Calculated properties

Formula & Case & Functional & Remark & CTL (+2/0) relative to the m-HfO$_2$ VBM [eV] \\
\hline
V_O with 2 added F near the m-HfO$_2$(001)/a-SiO$_2$ interface & depth in a-SiO$_2$ = 0.6 Å, relative to interface 1 & r2SCAN & one site in one model; involves a charge at which the stack's own anions bond to each other; the same calculation in HSE06 missed its lab check & 0.22 \\